First-principles data

Mg₂RuH₆(111) surface in Fm3̄m, 7.6 Å film; HSE06+BSE; binding energy of the lowest direct exciton: 1.354 eV; energy of the lowest bright exciton: 3.466 eV
BaSrGa₂F₁₀ in C2; HSE06+BSE; binding energy of the lowest direct exciton: 2.119 eV; energy of the lowest bright exciton: 6.448 eV; refractive index at 589 nm with excitons: 1.484
calcium hydride iodide in P4/nmm, two-dimensional crystal, 1 layer; HSE06+BSE; binding energy of the lowest direct exciton: 1.127 eV; energy of the lowest bright exciton: 4.013 eV
Ca3MoO6 in R-3; HSE06+BSE; binding energy of the lowest direct exciton: 1.419 eV; energy of the lowest bright exciton: 3.264 eV; refractive index at 589 nm with excitons: 2.170